DFT results

When PbZrN2 in P3m1 (at 1.5 GPa) is calculated with PET-OMAD-S+D3(BJ) (machine-learned potential), the volume per atom is 18.0 Å³ per atom.